First-principles data

rhombohedral ordered In₀.₅Ga₀.₅Se in R3m, rhombohedral
functional: PBE+D3(BJ)
ΔH_f: -0.5 eV per atom